| Formula | Space group | System | Functional | Remark | Result |
|---|---|---|---|---|---|
| monoclinic hafnia | #14 | tin at the hafnium position, in its lowest form at each charge | HSEsol | not checked against measurements | lowest principal elastic dipole moment at charge 0 (positive sign: defect expands the lattice) -2.4 eV; middle principal value of the elastic dipole tensor Pij at q = 0 (positive = expands the crystal) -0.3 eV; largest principal value of the elastic dipole tensor in charge state 0 (positive for lattice expansion) 1.9 eV |
| zinc-blende gallium phosphide | - | oxygen at the phosphorus position adjacent to the gallium vacancy, in its lowest form at each charge | HSE06 | not checked against measurements | P_min (q = -1, EF at VBM), lowest principal value of the elastic dipole tensor Pij (P > 0 for expansion) -18.8 eV; elastic dipole tensor, middle principal component, q = -1, EF at VBM, positive if the defect expands the lattice -13.5 eV; maximum principal elastic dipole, charge -1, EF − E_VBM = 0 (positive for expansion) -4.6 eV |